crystal	theory	minimum bond length from adsorbed-species oxygen to surface tungsten [Å]	minimum bond length from adsorbed-species carbon to surface tungsten [Å]	length of the longest O-C bond within the adsorbed species [Å]
CO2 adsorbed on the W(110) surface	rev-vdW-DF2	2.11	2.10	1.40